Simulation summary

Within PBEsol, a (110)-oriented surface of linzhiite (FeSi2) (d_slab = 7.6 Å) is found to have a density of electronic states g(E) within roughly 0.2 eV on either side of the Fermi level of 0.678 states/eV per atom.